DFT results

formula	space group	measured	method	bulk modulus [GPa]
L12 AlCu3	-	-	PBEsol	155
WVTiN3	#174	-	MACE-MPA-0 (machine-learned potential)	376
rock-salt CsF	Fm-3m	bulk modulus = 25 GPa	PET-OMAD-S (machine-learned potential)	26
ZrTiMo2N2	Pm	-	PET-OMat-S (machine-learned potential)	217
Sr4ZnIn	P4/mmm	-	PBEsol	20
CdIn2PbCl6	R3	-	PBEsol	24
W2IrRh	P4/mmm	-	HSE06	353
TiCuAu	I4mm	-	MACE-MPA-0 (machine-learned potential)	149
B1 TlCl	-	TlCl (cubic, Pm-3m): bulk modulus = 23.56 GPa	LDA	30
Ba2P	#139	-	PET-MAD-S 1.6 (machine-learned potential)	33
ZnSnTe2	#160	-	rev-vdW-DF2	22
La4Ba3O9	#146	-	PBEsol	96
PtIn4	Pm-3m	-	PBEsol	64
NbTaLu4K2O12	#8	-	PBEsol	119
LaHI2	#194	-	optB88-vdW	24
CaBa2Se3	#164	-	r2SCAN	42
BiNaFr2H2F4	#139	-	PBEsol	28
HgCd3SSeTe2	#8	-	PBEsol	47
TlCsGeCl5Br	#44	-	rev-vdW-DF2	16
Sr2Cu2Ag	Immm	-	PBEsol	46
SnMgCu2S2Se2	#5	-	SevenNet-l3i5 (machine-learned potential)	59
Au2B	#194	-	HSE06	157
Zn2BeS3	#44	-	PBEsol	84
K2CsP	#225	-	PBEsol	17
Ti3AuAl2	P4/mmm	-	optPBE-vdW	120
Li2CuSn	F-43m	-	PBEsol	59
ZrNaRbF6	#149	-	PBEsol	20
Ga2SSe2	#44	-	PET-OMat-S (machine-learned potential)	25
Ga2Ru2LuB	#123	-	PBEsol	169
Ru3Ta5	#65	-	PBEsol	260
In4Sb3P	#8	-	BEEF-vdW	37
SnGdN	#129	-	PBEsol	49